Calculated properties

Q: What does PET-OMAD-S (machine-learned potential) give for In5Sb4Bi (space group I-4m2)?
A: The Voigt–Reuss–Hill shear modulus is 20.82 GPa, the polycrystalline Young's modulus (Hill) is 53.80 GPa, the C11 is 75.40 GPa, the C12 is 20.94 GPa, the C13 is 34.04 GPa and the C33 is 59.01 GPa.

Q: What does PET-MAD-S 1.6+D3(BJ) (machine-learned potential) give for Cd2ZnCl6 (space group #164)?
A: The Voigt–Reuss–Hill shear modulus is 11.43 GPa, the polycrystalline Young's modulus (Hill) is 29.68 GPa, the C11 is 62.07 GPa, the C12 is 28.64 GPa, the C13 is 10.78 GPa and the C33 is 25.84 GPa.